DFT results

compound, symmetry, system, measured, method, remark, result
AgInSn, F4̄3m, -, -, DFT-PBEsol, without LO-TO splitting, top zone-centre optical mode 129 1/cm
In₅AlAs₃Sb₃, Pm, -, -, hybrid DFT (HSE06), -, calculated largest Eg near the Fermi energy 0.343 eV; calculated electronic gap between occupied and empty levels 0.343 eV
ZrTiGe2Te2, P4mm, "neutral Ti vacancy, 24-atom cell", -, hybrid DFT (HSE06), -, calculated electronic gap between occupied and empty levels 0.000 eV
strontium arsenide, Immm, "(010) surface, film 8.9 angstroms in thickness", -, hybrid DFT (HSE06), -, calculated bandgap energy 0.69 eV
Ba₃Sc₂BiO₉, P3̄m1, "neutral scandium antisite on the barium site (ScBa) (site 1 of 2), supercell of 30 atoms", -, DFT-PBEsol, -, average outward breathing displacement of the defect's nearest neighbours -0.036 Å; largest atomic shift in the host crystal 1.124 Å
HfSnSSe₃, -, "neutral sulfur antisite on the tin site (SSn) in a sheet, supercell of 24 atoms", -, DFT (r2SCAN), doubtful, CBM depth below vacuum 5.39 eV
AgCu₇, I4/mmm, "(100) surface, film 9.1 angstroms in thickness", -, DFT (r2SCAN), -, work function φ 4.41 eV
CsKAgSb, Ama2, "(110) surface, film 7.7 angstroms in thickness", -, r2SCAN+D3(BJ), -, E_surf 0.51 J/m^2
Ta₃Nb₂CrC₆, P3m1, "iron dopant on a chromium site (FeCr), substitution level 1/4", -, PBEsol+DMFT, -, largest screened d-shell local moment in the paramagnetic phase 1.758 μB; max. d-shell μ_inst 2.444 μB
lead dioxide, C2/m, -, "PbO2 (β, P42/mnm): formation enthalpy -66.12 kcal/mol, or -0.9557 eV/atom (298 K)", optB86b-vdW, doubtful: it includes the strain energy of another functional's geometry, formation energy from the elements -1.01 eV atom⁻¹
HfSiC₂, P4̄m2, -, -, hybrid DFT (HSE06), -, calculated largest Eg near the Fermi energy 0.506 eV; calculated electronic gap between occupied and empty levels 0.506 eV
PdCuSn₄, Fmmm, "cadmium dopant on a copper site (CdCu), substitution level 1/4", -, hybrid DFT (HSE06), doubtful, substitution energy E_sub 0.22 eV
AgBC₄P₂N₂, Cmm2, -, -, TPSS, -, formation energy from the elements 0.51 eV atom⁻¹
LaScPd₂Ga₂, P3̄m1, "(101̄0) surface, film 3.8 angstroms in thickness", -, DFT (r2SCAN), -, calculated bandgap energy 0.00 eV
Y₄ScS₄, I4/m, "(101) surface, film 9.1 angstroms in thickness", -, DFT-PBEsol, -, electronic density of states near the Fermi level (within about 0.2 eV) 0.741 states/eV per atom
SrCuInSe₃, P2₁/m, -, -, DFT-PBEsol, -, cell volume per atom 23.9 Å³/atom
Ta5W3, Im-3m, -, -, DFT-PBEsol, -, electronic density of states near the Fermi level (within about 0.4 eV) 0.913 states/eV per atom; highest phonon frequency at q = 0 for the cell used in the calculation 197.0 1/cm
HfPtSe₂Te₂, -, "neutral hafnium monovacancy (VHf) in a sheet, supercell of 36 atoms", -, DFT (r2SCAN), -, work function φ 5.31 eV
ordered Ba₀.₅Ca₀.₅IrN, P4̄m2, "strontium dopant on a calcium site (SrCa), substitution level 1/4", -, DFT (r2SCAN), -, substitution energy E_sub 0.31 eV
ordered Hf₁.₅Zr₁.₅Co₂Si₃, Amm2, "nickel dopant on a cobalt site (NiCo) (site 2 of 2), substitution level 1/12", -, hybrid DFT (HSE06), -, substitution energy E_sub -0.77 eV
Sr₂Ca₃IrPd, P1̄, -, -, SOGGA11, doubtful: it includes the strain energy of another functional's geometry, formation energy from the elements -0.23 eV atom⁻¹
Ta₁₀W, C2/m, "(100) surface, film 11.7 angstroms in thickness", -, hybrid DFT (HSE06), -, electronic density of states near the Fermi level (within about 0.2 eV) 0.808 states/eV per atom
Sr₂GaSbP, P2₁/m, "(010) surface, film 8.8 angstroms in thickness", -, DFT (r2SCAN), -, CBM depth below vacuum 3.11 eV
TiPdAl, P63/mmc, "(10-10) surface, 7.7 Å film", -, DFT-PBEsol, -, electronic density of states near the Fermi level (within about 0.2 eV) 1.048 states/eV per atom